Calculated properties

Within vdW-DF2, SiH2(NMe2)2 adsorbed on bare CoSi2(111), ending in a Si-Co-Si trilayer (intact molecule, surface coverage 0.91 nm^-2) (remark: partly dissociated, with a bond stretched by over 18%) is found to have a minimum Si-Co distance between adsorbate Si and surface Co of 2.40 angstrom.